First-principles data

compound  case  theory  remark  result
B1-phase GaN with Mg occupying 12.5% and Si occupying 12.5% of cation sites  cell and ions relaxed to zero stress, single Ga36Mg6Si6N48 SQS cell  GGA-PBEsol  not checked against measurements  lattice constant a 4.200 Å
N-adatom 2×2 surface of GaN(0001), covered with H  neutral B atom on Ga's site, 1.05 nm² supercell  HSE06-D3(BJ)//r2SCAN+rVV10  r2SCAN+rVV10 missed its lab check; includes a rearrangement of the surface; the dopant has lost some of that site's bonds  segregation energy from the fifth atomic layer to the top atomic layer (a site that bears an adatom) (negative if favourable) 0.02 eV
the gas-phase dissociative ionization e⁻ + Si(SiH3)Cl3 → Si(SiH3)Cl2 + Cl⁺ + 2 e⁻  -  B2GP-PLYP-D3(BJ)//ωB97X-D3(BJ)  not checked against measurements  thermochemical threshold energy at 0 K 17.42 eV
1L HfS2 on 1L ZrS2 in parallel orientation with AbC BcA registry  sites labeled bottom to top, uppercase for anions and lowercase for cations, strained to the same lattice parameter  optB86b-vdW  not checked against measurements  theoretical band gap 0.96 eV
Cl at the Σ9 (221)[1-10] symmetric tilt grain boundary in fcc Ir  substituting for Ir, 2.25 solute atoms per nm²  PBEsol + Landauer transport  the same calculation in r2SCAN missed its lab check on pure metals' clean boundaries; may not be converged  specific resistance added to the clean boundary's 0.079 fΩ m²; specific resistance 0.689 fΩ m²; mean electron reflection probability 57.7 %; Landauer conductance per area 0.8372 ×10¹⁵ S/m²
non-polar Pbcn phase of HfO2 with 3.12% of the cations replaced by Ca and 1.56% of the O sites vacant for charge compensation  cell and ions relaxed to zero stress, single Hf31CaO63 SQS cell  r²SCAN  not checked against measurements  energy relative to the polar Pca21 phase 43.6 meV per formula unit
the reaction Al(CH3CH(CH2)CH3)2(CH3CH(CH3)O)* → Al(CH3CH(CH2)CH3)(CH3CH(CH3)O)* + CH3CH(CH2)CH3* on Al-terminated Al3Ti(110)  -  harmonic transition-state theory on rev-vdW-DF2  this method missed its lab check on barriers; no saddle, as the path falls straight to the products  log10 of the forward rate constant in s⁻¹ (200 °C) 11.9; log10 of the forward rate constant in s⁻¹ (300 °C) 11.9; log10 of the forward rate constant in s⁻¹ (400 °C) 11.9; log10 of the backward rate constant in s⁻¹ (300 °C, per site at unit coverages) 9.7; log10 of the reaction probability per collision from the gas (300 °C) 0.0
*CHCO → *CHC + *O over Mo(110)  -  rev-vdW-DF2  this method missed its lab check  activation barrier from the adsorbed reactant 0.73 eV
monoclinic HfO2(010) between Mo(110) electrodes with 5.6 more O per nm²  O atom (bonded to 4 Hf at 2.12 to 2.40 Å; 2.2 Å from the defect's centre; 4.0 Å into the monoclinic HfO2(010) from the electrode's outer plane) at an O vacancy (1.9 Å into the monoclinic HfO2(010) from the electrode's outer plane) in a stack  r2SCAN ΔSCF  atoms' shifts narrowly missed their lab check; one small model of the interface; the shift's zero is unsure by a few tenths of an eV  core-level O 1s binding-energy shift (relative to the mean line 3 to 5.5 Å from the metal in the monoclinic HfO2(010) without the defect) 0.25 eV
CH2C(CH)C(CH2)O/Ru(10-11)  -  RPBE//rev-vdW-DF2  the same calculation in rev-vdW-DF2 missed its lab check  formation energy (against CH4(g), H2O(g) and H2(g)) 6.12 eV
gas-phase dissociative ionization e⁻ + HMe-amd → Me-amd + H⁺ + 2 e⁻  parent molecule: N,N'-dimethylacetamidine  CCSD(T)//ωB97X-D3(BJ)  -  thermochemical threshold energy at 0 K 17.64 eV
a shorted capacitor of polar (Pca21) Hf0.5Zr0.5O2 (001) between Mo(110) electrodes  8 cation planes thick, ordered alloy, bcc Mo strained to fit the film, abrupt single-domain model, polarization counted from cubic fluorite, with 1/2 O added for each outermost cation at its top interface, polarized away from the top interface, planes counted from the interface that the polarization points away from  r2SCAN+rVV10  not checked against measurements  mean cation Bader charge in cation plane 1 2.59 e; mean cation Bader charge in cation plane 2 2.67 e; mean cation Bader charge in cation plane 3 2.67 e; mean cation Bader charge in cation plane 4 2.67 e; mean cation Bader charge in cation plane 5 2.67 e; mean cation Bader charge in cation plane 6 2.67 e